We ran CCSD(T)//ωB97X-D3(BJ) on gaseous SiF3(StBu) (name: (tert-butanethiolato)trifluorosilane) (remark: not checked against measurements) and found that its first vertical ionization energy is 9.91 eV, its adiabatic ionization energy is 9.46 eV, its adiabatic electron affinity for forming the anion as weakly bound fragments is 0.89 eV and its VDE of the anion (dissociated into weakly bound fragments) is 3.68 eV.

We ran CCSD(T)//ωB97X-D3(BJ) on gaseous ZnMe(SiMe3) (name: methyl(trimethylsilyl)zinc) (remark: not checked against measurements) and found that its first vertical ionization energy is 8.32 eV and its adiabatic ionization energy is 7.78 eV.

When gaseous SbMe2(NEtMe) (name: (ethylmethylamido)dimethylantimony) is calculated with B2GP-PLYP-D3(BJ)//ωB97X-D3(BJ) (remark: not checked against measurements), the first vertical ionization energy is 7.74 eV and the adiabatic ionization energy is 7.14 eV.

When gaseous Pt(CO)2(NCMe) (name: (acetonitrile)dicarbonylplatinum) is calculated with PBE0-D3(BJ)//ωB97X-D3(BJ) (remark: not checked against measurements), the first vertical ionization energy is 8.92 eV, the adiabatic ionization energy (rearranged cation) is 7.32 eV and the vertical electron affinity EA_v is 0.31 eV.

When gaseous AsCl2(NEt2) (name: dichloro(diethylamino)arsine) is calculated with CCSD(T)//ωB97X-D3(BJ) (remark: not checked against measurements), the first vertical ionization energy is 8.96 eV, the electron affinity (adiabatic) is 1.28 eV and the first VDE of the corresponding monoanion is 3.00 eV.

When gaseous Mo(CO)5(py) (name: pentacarbonyl(pyridine)molybdenum) is calculated with r2SCAN-D4//ωB97X-D3(BJ) (remark: not checked against measurements), the first vertical ionization energy is 7.61 eV, the adiabatic ionization energy is 7.43 eV, the vertical electron affinity EA_v is 0.74 eV, the electron affinity (adiabatic) is 0.97 eV and the first VDE of the corresponding monoanion is 1.01 eV.

We ran B2GP-PLYP-D3(BJ)//ωB97X-D3(BJ) on gaseous Ti(OMe)4(NHMe2) (name: (dimethylamine)tetramethoxotitanium) (remark: not checked against measurements) and found that its first vertical ionization energy is 9.27 eV, its electron affinity (adiabatic) is 0.16 eV and its first VDE of the corresponding monoanion is 0.78 eV.

When gaseous SnH(OMe)3 (name: hydridotrimethoxotin) is calculated with CCSD(T)//ωB97X-D3(BJ) (remark: not checked against measurements), the first vertical ionization energy is 10.16 eV, the adiabatic ionization energy is 9.35 eV, the electron affinity (adiabatic) is 0.62 eV and the first VDE of the corresponding monoanion is 2.27 eV.

We ran r2SCAN-D4//ωB97X-D3(BJ) on gaseous CoCl2Br (name: bromodichlorocobalt) (remark: not checked against measurements; this method's vertical and adiabatic electronic energies are in an impossible order, so at least one is poor) and found that its first vertical ionization energy is 10.65 eV.

When gaseous V(NtBu)Br3 (name: tribromo(tert-butylimido)vanadium) is calculated with B2GP-PLYP-D3(BJ)//ωB97X-D3(BJ) (remark: not checked against measurements; the double hybrid and the other functionals disagree; spin-contaminated), the first vertical ionization energy is 11.04 eV, the electron affinity (adiabatic) is 1.51 eV and the first VDE of the corresponding monoanion is 1.81 eV.

We ran r2SCAN-D4//ωB97X-D3(BJ) on gaseous FeOCl2 (name: dichlorooxoiron) (remark: not checked against measurements; this method's vertical and adiabatic electronic energies are in an impossible order, so at least one is poor) and found that its first vertical ionization energy is 10.35 eV and its adiabatic ionization energy (rearranged cation) is 10.49 eV.

We ran B2GP-PLYP-D3(BJ)//ωB97X-D3(BJ) on gaseous WCl5(OtBu) (name: (tert-butoxo)pentachlorotungsten) (remark: not checked against measurements) and found that its first vertical ionization energy is 10.30 eV, its vertical electron affinity EA_v is 3.18 eV, its electron affinity (adiabatic) is 3.45 eV and its first VDE of the corresponding monoanion is 3.55 eV.

We ran r2SCAN-D4//ωB97X-D3(BJ) on gaseous SeMe(OtBu) (name: (tert-butoxo)(methyl)selenium) (remark: not checked against measurements) and found that its first vertical ionization energy is 8.02 eV, its adiabatic ionization energy is 7.50 eV, its electron affinity (adiabatic) is 0.61 eV and its first VDE of the corresponding monoanion is 2.00 eV.

When gaseous Si(OMe)3(dmae) (name: (2-dimethylaminoethoxy)trimethoxysilane) is calculated with r2SCAN-D4//ωB97X-D3(BJ) (remark: not checked against measurements), the first vertical ionization energy is 7.69 eV and the adiabatic ionization energy is 6.99 eV.

When gaseous SiCpCl3 (name: trichloro(cyclopentadienyl)silane) is calculated with CCSD(T)//ωB97X-D3(BJ) (remark: not checked against measurements), the first vertical ionization energy is 8.98 eV, the adiabatic ionization energy is 8.61 eV, the electron affinity (adiabatic) is 0.34 eV and the first VDE of the corresponding monoanion is 2.46 eV.

When gaseous GaCl2(hmds) (name: (bis(trimethylsilyl)amido)dichlorogallium) is calculated with ωB97M-V//ωB97X-D3(BJ), the first vertical ionization energy is 9.02 eV.

When gaseous MnEt(CO)4 (name: tetracarbonyl(ethyl)manganese) is calculated with B2GP-PLYP-D3(BJ)//ωB97X-D3(BJ) (remark: not checked against measurements; the double hybrid and the other functionals disagree), the first vertical ionization energy is 8.90 eV and the adiabatic ionization energy is 8.79 eV.

We ran B2GP-PLYP-D3(BJ)//ωB97X-D3(BJ) on gaseous V(NtBu)H3 (name: (tert-butylimido)trihydridovanadium) (remark: not checked against measurements; the double hybrid and the other functionals disagree) and found that its first vertical ionization energy is 10.65 eV.

When gaseous SiPhCl3 (name: trichloro(phenyl)silane) is calculated with CCSD(T)//ωB97X-D3(BJ) (remark: not checked against measurements), the first vertical ionization energy is 9.73 eV and the adiabatic ionization energy is 9.40 eV.

We ran ωB97M-V//ωB97X-D3(BJ) on gaseous TiCl3(dmae) (name: trichloro(2-dimethylaminoethoxo)titanium) (remark: not checked against measurements) and found that its first vertical ionization energy is 10.18 eV, its adiabatic ionization energy (rearranged cation) is 8.21 eV, its vertical electron affinity EA_v is 1.74 eV and its electron affinity (adiabatic) is 2.36 eV.

We ran ωB97M-V//ωB97X-D3(BJ) on gaseous ScEt2(NH2) (name: amidodiethylscandium) (remark: not checked against measurements) and found that its first vertical ionization energy is 8.05 eV, its adiabatic ionization energy is 7.28 eV, its AEA (anion rearranges) is 0.18 eV and its vertical detachment energy of the rearranged anion is 0.52 eV.

When gaseous IrCp(N2) (name: (cyclopentadienyl)(dinitrogen)iridium) is calculated with CCSD(T)//ωB97X-D3(BJ) (remark: not checked against measurements), the first vertical ionization energy is 6.78 eV, the adiabatic ionization energy is 6.63 eV, the vertical electron affinity EA_v is 1.08 eV, the electron affinity (adiabatic) is 1.38 eV and the first VDE of the corresponding monoanion is 1.46 eV.

We ran PBE0-D3(BJ)//ωB97X-D3(BJ) on gaseous SbMe2(tBu) (name: (tert-butyl)dimethylantimony) (remark: not checked against measurements) and found that its first vertical ionization energy is 7.90 eV and its adiabatic ionization energy is 7.43 eV.

We ran B2GP-PLYP-D3(BJ)//ωB97X-D3(BJ) on gaseous InCl2(iPr-amd) (name: dichloro(N,N'-diisopropylacetamidinato)indium) (remark: not checked against measurements) and found that its first vertical ionization energy is 8.32 eV, its adiabatic ionization energy is 7.96 eV, its electron affinity (adiabatic) is 1.02 eV and its first VDE of the corresponding monoanion is 2.34 eV.